Simulation summary

r2SCAN+rVV10 predicts that orthorhombic SeSi (No. 36) has a formation energy of a surface Se vacancy of 2.32 eV.